With r²SCAN, we obtain for Sr2MnRh3Sn4 (P-4m2) a Mn spin moment magnitude (with SOC) of 3.95 Bohr magnetons.
With r²SCAN, we obtain for Zr3Ga (Pm-3m) an unscreened free-electron (Drude) plasma energy of 4.01 eV, a ħω of the lowest plasmon of 16.30 eV, a plasmonic figure of merit −ε′/ε″ at 633 nm of 0.07, a solar absorptance at zero transmittance of 37 %, a visible transmittance T_vis at a film thickness of 10 nm of 20 % and an interband ε_2 averaged over 800–2500 nm of 51.